Computed values

- Sc2Au (space group Pnma): r2SCAN, harmonic one-dimensional root-mean-square displacement of gold at 298 K from r2SCAN 0.091 angstrom